## hexagonal NbSi2 (P6222, #180), bound C–vacancy pair, with the vacancy on the Si site,, C adjacent to 3 Si
DFT (r2SCAN) results
minimum C-Si distance: 1.91 Å
d(C–nearest occupied ideal Si site): 1.65 Å
shortest C–V_Si distance: 1.8 Å